1. orthorhombic GaAl2N3 (No. 44), 6 GPa: BEEF-vdW mean atomic volume 10.7 Å³/atom
2. orthorhombic Ga4BSb5 (No. 44): PET-OMAD-S (machine-learned potential) mean atomic volume 26.0 Å³/atom
3. tetragonal In4GeSb2Se (No. 121): CAM-B3LYP mean atomic volume 32.2 Å³/atom
4. NbTi3N4 (Pmmm): r²SCAN mean atomic volume 9.8 Å³/atom
5. rhombohedral Sc2S3 (No. 167): PET-OMAD-S (machine-learned potential) mean atomic volume 20.6 Å³/atom
6. monoclinic ordered Ba2Zn0.5Cd0.5 (No. 10): WC (remark: doubtful: it relaxed to a cell whose proportions differ from the given one's by over 8%) mean atomic volume 37.9 Å³/atom
7. orthorhombic Mo2CoB2 (No. 71), under biaxial strain of +1% in the (001) plane: r2SCAN+rVV10 mean atomic volume 10.2 Å³/atom
8. BiTeF (P63mc): AM05 mean atomic volume 27.7 Å³/atom